Computed values

Formula & Space group & Case & Theory & Result & experiment \\
\hline
LaKSeTe & R3m, No. 160 & - & r2SCAN & formation energy -1.93 eV per atom & - \\
C$_6$H$_4$N$_2$Se & P2$_1$/c, No. 14 & at 6 GPa & r2SCAN+rVV10 & hole mass (harmonic mean over directions) 2.813 m_e & - \\
YAuO$_2$ & P6$_3$/mmc, No. 194 & +1% biaxial strain in the (0001) plane & PBEsol & energy relative to the unstrained cell 1.532 meV/atom; mean in-plane stress, positive in tension 1.700 GPa & - \\
Nb5Fe & P4/mmm & - & TASK & density of states within about 0.2 eV of the Fermi level 0.921 states/eV per atom; spin polarisation near the Fermi level 8.54 %; largest spin moment on one atom 2.558 μB & - \\
1T-ZrTe$_2$ & P$\bar{3}$m1, No. 164 & +1% uniaxial strain along [11-20] & r2SCAN & density of states within about 0.2 eV of the Fermi level 0.219 states/eV per atom; mean Fermi velocity 3.793 10⁵ m/s & - \\
ZrMn6GaGe5 & P-6m2 & - & HSE06 & net magnetic moment 1.74 μB per atom & - \\
RuGaF$_6$ & R$\bar{3}$, No. 148 & - & HSE06 & volume 12.5 Å³ per atom & - \\
post-perovskite Fe$_2$O$_3$ & Cmcm, No. 63 & -0.8% biaxial strain in the (001) plane & r2SCAN & lattice constant a 2.811 Å; lattice constant b 9.328 Å; lattice constant c 7.283 Å; density 5.554 g/cm³; mean distance to the nearest neighbour 1.997 Å; shortest distance from Fe to its first shell of neighbours 1.995 Å & unstrained Fe2O3 (hematite, R-3c): density 5.25 g/cm³ \\